Compound & Symmetry & Functional & Ca-site Vzz [×10²¹ V/m²] & Asymmetry parameter of the electric field gradient at Ca & Magnitude of CQ(Ca) [MHz] & Frequency of the uppermost Ca NQR line [MHz] & Mg-site Vzz [×10²¹ V/m²] & Asymmetry parameter of the electric field gradient at Mg \\
\hline
CaMg2Au4 & I4/mmm & r2SCAN & 1.41 & 0.00 & 1.39 & 0.298 & -0.29 & 0.00 \\